DFT results

PBEsol ΔSCF on HSE06 geometries gives an As atom (bonded to 1 Si at 2.42 Å and 3 In at 2.67 to 2.74 Å; bonded to the added Si; 1.9 Å into the InAs from the interface) at an In dangling bond (backed by two As and one O) with Si in place of the In (charge +1; spin moment 1 μB; 0.1 Å into the InAs from the interface) in a stack of HfO2 on In-terminated InAs(001) (remark: atoms' shifts narrowly missed their lab check; one small model of the interface) an As 3d initial-state shift with respect to the average binding energy in the interior of the InAs without the defect of 0.32 eV and a final-state contribution to the As 3d binding-energy shift relative to the mean line inside defect-free InAs of -0.03 eV.